Simulation summary

formation of Pt(SiClF2)Cl(CO)2 from PtCl2(CO)2 and SiF2 via gas-phase insertion by PBE0-D3(BJ)//ωB97X-D3(BJ) (remark: the same calculation in ωB97M-V missed its lab check on transition metals' reaction enthalpies) => 298 K reaction enthalpy -271.9 kJ/mol